DFT results

Calculations on the open step along [11-2] on the (111) surface of CoSi2 (fluorite structure, unreconstructed, terrace ending in a whole Si-Co-Si layer, one layer high, from the vicinal (132) surface with terraces 7.5 Å wide, third lowest-energy edge termination in PBEsol at midway chemical potentials, whose least coordinated atom is Co with 4 neighbours, with 1 fewer Si atom per period than the crystal and its terraces would have) with RPBE on rescaled PBEsol geometries (remark: the same calculation in r2SCAN+rVV10 missed its lab check) yield a step energy per repeat unit at the midpoint of the pure-element chemical potential limits of 1688 meV, an E$_{step}$ per unit length (μ midway between the pure-element limits) of 255.9 meV/Å, a ledge energy per edge period in equilibrium with a pure cobalt reservoir of 1370 meV and a ledge energy per edge period in equilibrium with a pure silicon reservoir of 2005 meV.
With LDA on rescaled PBEsol geometries, we obtain for the surface step with line direction [0001] on the (10$\bar{1}$0) plane of ruthenium metal [P6$_3$/mmc] (single-height step modelled by the stepped (6$\bar{1}$$\bar{5}$0) surface without reconstruction, terraces 14.8 Å across ending in two closely spaced planes, edge termination most favoured by PBEsol, whose most undercoordinated atom is 7-coordinate Ru) (remark: the same calculation in r2SCAN+rVV10 missed its lab check) an E$_{step}$ per period along the step of 1130 meV and an E$_{step}$ per unit length of 267.7 meV/Å.
Calculations on a step running parallel to [011] on Al-terminated (100) terraces of ruthenium monoaluminide [Pm$\bar{3}$m] (unreconstructed, one layer high, from the vicinal (6 -1 1) surface with terraces 12.6 Å wide, second lowest-energy edge termination in PBEsol at midway chemical potentials, whose least coordinated atom is Al with 4 neighbours, with 1 more Al atom per period than the crystal and its terraces would have) with DFT (PBEsol) (remark: the same calculation in r2SCAN+rVV10 missed its lab check) yield a step energy per repeat unit at the midpoint of the pure-element chemical potential limits of 1872 meV, an E$_{step}$ per unit length (μ midway between the pure-element limits) of 444.6 meV/Å, a ledge energy per edge period in equilibrium with a pure ruthenium reservoir of 2486 meV and a ledge energy per edge period in equilibrium with a pure aluminum reservoir of 1258 meV.
Calculations on the step along [010] on the (100) surface of Mo [Im-3m] (unreconstructed, one layer high, from the vicinal (501) surface with terraces 7.8 Å wide) with RPBE on rescaled PBEsol geometries (remark: the same calculation in r2SCAN+rVV10 missed its lab check; not converged with the slab's thickness or the k-mesh) yield an E$_{step}$ per period along the step of 12 meV and an E$_{step}$ per unit length of 3.7 meV/Å.
Calculations on the surface step with line direction [1$\bar{1}$2] on the (110) plane of copper [Fm$\bar{3}$m] (obtained from the unreconstructed stepped (5 3 $\bar{1}$) surface with single-layer steps and 4.1 Å terraces) with LDA on rescaled PBEsol geometries (remark: the same calculation in r2SCAN+rVV10 missed its lab check) yield an E$_{step}$ per period along the step of 184 meV and an E$_{step}$ per unit length of 42.5 meV/Å.
Calculations on a step running parallel to [011] on Al-terminated (100) terraces of nickel monoaluminide [Pm$\bar{3}$m] (unreconstructed, one layer high, from the vicinal (5 -1 1) surface with terraces 10.1 Å wide, third lowest-energy edge termination in PBEsol at midway chemical potentials, whose least coordinated atom is Al with 4 neighbours, with 1 more Al atom per period than the crystal and its terraces would have) with r2SCAN+rVV10 on rescaled PBEsol geometries (remark: this method missed its lab check; run without spin, though a magnetic state lies lower) yield a step energy per repeat unit at the midpoint of the pure-element chemical potential limits of 1350 meV, an E$_{step}$ per unit length (μ midway between the pure-element limits) of 334.2 meV/Å, a ledge energy per edge period in equilibrium with a pure nickel reservoir of 2039 meV and a ledge energy per edge period in equilibrium with a pure aluminum reservoir of 662 meV.
With r2SCAN+rVV10 on rescaled PBEsol geometries, we obtain for the densely packed, square-faceted A step on the (111) facet of nickel disilicide (unreconstructed fluorite lattice, single-height step modelled by a stepped (223) surface, terraces 15.4 Å across capped by a whole Si-Ni-Si triple layer, third most favourable edge in PBEsol with chemical potentials halfway between their limits, 4-coordinate Ni as the most undercoordinated atom, 1 Si atom missing per repeat compared with the bulk and terraces) (remark: this method missed its lab check) a step energy per repeat unit at the midpoint of the pure-element chemical potential limits of 1044 meV, an E$_{step}$ per unit length (μ midway between the pure-element limits) of 274.7 meV/Å, a ledge energy per edge period in equilibrium with a pure nickel reservoir of 773 meV and a ledge energy per edge period in equilibrium with a pure silicon reservoir of 1316 meV.
With r2SCAN+rVV10 on rescaled PBEsol geometries, we obtain for the surface step with line direction [011] on the (100) plane of metallic rhodium [Fm$\bar{3}$m] (obtained from the unreconstructed stepped (3 $\bar{1}$ 1) surface with single-layer steps and 4.0 Å terraces) (remark: this method missed its lab check) an E$_{step}$ per period along the step of 242 meV and an E$_{step}$ per unit length of 90.0 meV/Å.